Computed values

K2PbCd2Te4 (space group C2/m), +2% uniaxial strain along [100]
functional: DFT-HSE06
computed bandgap energy: 1.69 eV

tetragonal In$_{2}$YLaO$_{6}$ (space group P4/mmm, No. 123)
functional: evGW0@r2SCAN
computed bandgap energy: 3.19 eV

monoclinic PbRb$_{2}$I$_{4}$ (space group C2/m, No. 12)
functional: DFT-HSE06
computed bandgap energy: 3.24 eV

orthorhombic HgInLaSe$_{3}$ (space group Cmcm, No. 63)
functional: DFT-HSE06
computed bandgap energy: 1.32 eV

tetragonal AlNaGeSe$_{4}$ (space group I$\bar{4}$, No. 82)
functional: DFT-HSE06
computed bandgap energy: 3.08 eV

GeMnSe4 (space group C2/m)
functional: DFT-HSE06
computed bandgap energy: 0.00 eV

rhombohedral GaScN$_{2}$ (space group R$\bar{3}$m, No. 166), with the lattice vectors of InGaN$_{2}$
functional: DFT (LDA)
computed bandgap energy: 1.31 eV

monoclinic MgSr$_{2}$Br$_{6}$ (space group C2/m, No. 12)
functional: DFT (LDA)
computed bandgap energy: 3.08 eV